First-principles data

| Formula | Case | Theory | Remark | Result |
|---|---|---|---|---|
| the second intermediate in the aqueous cleavage of the Si-N bond of Si(OH)3-NH2 (a cluster model of silicon nitride) by F⁻ | 3 further explicit waters, etchant at 1 mol/L, associative path; at this point: adduct | ωB97M-V/SMD//B3LYP-D4 | - | Si–N(leaving group) Wiberg bond index 0.42; net atomic charge of the silicon centre from intrinsic atomic orbitals 1.89 e; IAO charge on the leaving N -0.78 e; WBI of the newly formed Si–F bond 0.49 |
| intermediate in the aqueous cleavage of the Si-N bond of Si(NHSiH3)3-NH2 (a cluster model of silicon nitride) by water (helped by F⁻) | 3 further explicit waters, etchant at 1 mol/L, associative path; at this point: adduct | ωB97M-V/SMD//B3LYP-D4 | - | Si–N(leaving group) Wiberg bond index 0.34; net atomic charge of the silicon centre from intrinsic atomic orbitals 1.71 e; IAO charge on the leaving N -0.77 e; WBI of the newly formed Si–O bond 0.68 |
| first intermediate of aqueous Si-N bond cleavage by H2O, assisted by H₃PO₄, in Si(NH₂)₂F-N(SiH₃)₂ (silicon nitride cluster model) | 3 further explicit waters, etchant at 1 mol/L, associative path; at this point: adduct | ωB97M-V/SMD//B3LYP-D4 | - | Si–N(leaving group) Wiberg bond index 0.75; net atomic charge of the silicon centre from intrinsic atomic orbitals 1.81 e; IAO charge on the leaving N -1.32 e; WBI of the newly formed Si–O bond 0.43 |
| TS3 for Si–N cleavage in Si(OH)₃-NHSiF₃ (Si3N4 cluster model) by OH⁻ in water | 3 further explicit waters, etchant at 1 mol/L, associative path; at this point: Si-N breaks | ωB97M-V/SMD//B3LYP-D4 | - | Si–N(leaving group) Wiberg bond index 0.21; net atomic charge of the silicon centre from intrinsic atomic orbitals 1.90 e; IAO charge on the leaving N -1.03 e |
| seventh transition state in the aqueous cleavage of the Si-N bond of Si(NH2)3-NHSiH3 (a cluster model of silicon nitride) by water (helped by H2SO4) | 3 further explicit waters, etchant at 1 mol/L, its parts already together, associative path; at this point: Si-N breaks | ωB97M-V/SMD//B3LYP-D4 | - | Si–N(leaving group) Wiberg bond index 0.11; net atomic charge of the silicon centre from intrinsic atomic orbitals 1.80 e; IAO charge on the leaving N -1.02 e |
| third intermediate in the aqueous cleavage of the Si-N bond of Si(NH2)2(OH)-NHSiH3 (a cluster model of silicon nitride) by H2O2 (keeping its O-O bond) | 3 further explicit waters, etchant at 1 mol/L, associative path; at this point: adduct | ωB97M-V/SMD//B3LYP-D4 | - | Si–N(leaving group) Wiberg bond index 0.42; net atomic charge of the silicon centre from intrinsic atomic orbitals 1.74 e; IAO charge on the leaving N -0.94 e |
| third intermediate in the aqueous cleavage of the Si-N bond of Si(NH2)3-N(CH3)SiH3 (a cluster model of SiCN) by water | 3 further explicit waters, in pure water, associative path; at this point: adduct | ωB97M-V/SMD//B3LYP-D4 | - | Si–N(leaving group) Wiberg bond index 0.43; net atomic charge of the silicon centre from intrinsic atomic orbitals 1.69 e; IAO charge on the leaving N -0.78 e; WBI of the newly formed Si–O bond 0.53 |
| first intermediate (IM1) in the aqueous reaction of the HF₂⁻ ion with Si(NHSiH₃)₂F-NHSiH₃ (silicon nitride cluster model, Si-N cleavage) | 3 further explicit waters, etchant at 1 mol/L, associative path; at this point: adduct | ωB97M-V/SMD//B3LYP-D4 | - | Si–N(leaving group) Wiberg bond index 0.72; net atomic charge of the silicon centre from intrinsic atomic orbitals 1.81 e; IAO charge on the leaving N -1.16 e |
| sixth transition state in the aqueous cleavage of the Si-N bond of Si(NH2)2F-NHSiH3 (a cluster model of silicon nitride) by H2SO4 | 3 further explicit waters, etchant at 1 mol/L, its parts already together, associative path; at this point: 3 H transfers | ωB97M-V/SMD//B3LYP-D4 | - | Si–N(leaving group) Wiberg bond index 0.61; net atomic charge of the silicon centre from intrinsic atomic orbitals 1.78 e; IAO charge on the leaving N -1.14 e |
| first transition state in the aqueous cleavage of the Si-N bond of SiF3-NHSiH3 (a cluster model of silicon nitride) by F⁻ | 3 further explicit waters, etchant at 1 mol/L, associative path; at this point: Si-F forms | ωB97M-V/SMD//B3LYP-D4 | the vibrations don't confirm a saddle | Si–N(leaving group) Wiberg bond index 0.86; net atomic charge of the silicon centre from intrinsic atomic orbitals 2.07 e; IAO charge on the leaving N -1.22 e |
| first transition structure for hydrolytic scission of the Si-N bond of Si(OH)₃-NHBH₂, a molecular model of SiBN, in water | 3 further explicit waters, in pure water, associative path; at this point: Si-O forms and 2 H transfers | ωB97M-V/SMD//B3LYP-D4 | - | Si–N(leaving group) Wiberg bond index 0.65; net atomic charge of the silicon centre from intrinsic atomic orbitals 1.84 e; IAO charge on the leaving N -0.94 e; bond order (Wiberg) of the nascent Si–O bond 0.51 |
| the first transition state in the aqueous cleavage of the Si-N bond of SiF3-N(SiH3)2 (a cluster model of silicon nitride) by HF with acetic acid | 3 further explicit waters, etchant at 1 mol/L, its parts already together, associative path; at this point: Si-F forms and H transfer | ωB97M-V/SMD//B3LYP-D4 | - | Si–N(leaving group) Wiberg bond index 0.81; net atomic charge of the silicon centre from intrinsic atomic orbitals 2.03 e; IAO charge on the leaving N -1.34 e; bond order (Wiberg) of the nascent Si–F bond 0.13 |